Q: What does r2SCAN give for KCO2F in P1?
A: The calculated direct band gap is 6.27 eV.

Task: estimate the HSE06 result for As4Se5I2 in R-3m.
Answer: calculated direct band gap 1.00 eV

Q: What does HSE06 give for Cs2NaBiCl6 in P-3m1?
A: The calculated direct band gap is 4.85 eV.

Task: estimate the HSE06 result for Sr2ZnAs2 in Pmmn.
Answer: calculated direct band gap 0.82 eV, ρ 4.75 g/cm^3 and E_compound − E_competing phases 12 meV per atom

Task: estimate the HSE06 result for SO2 in Aea2.
Answer: calculated direct band gap 4.84 eV

Task: estimate the HSE06 result for RbTlO2 in R-3m.
Answer: calculated direct band gap 2.20 eV, ρ 8.02 g/cm^3 and E_compound − E_competing phases -33 meV per atom

Task: estimate the r2SCAN result for SnAlNaS4 in I-4 (without spin polarization).
Answer: calculated direct band gap 2.95 eV

Q: What does HSE06 give for AlZn2SbSe2 in Imm2?
A: The calculated direct band gap is 1.72 eV, the ρ is 4.80 g/cm^3 and the E_compound − E_competing phases is 23 meV per atom.

Q: What does HSE06 give for MnMoN2 in R3m?
A: The calculated direct band gap is 1.58 eV.

Q: What does HSE06 give for TiYO3Cl in C2/m?
A: The calculated direct band gap is 4.80 eV.

Q: What does r2SCAN give for TiGaO3I in R-3?
A: The calculated direct band gap is 1.74 eV.

Q: What does r2SCAN give for BaSbAsO6 in P312?
A: The calculated direct band gap is 3.98 eV.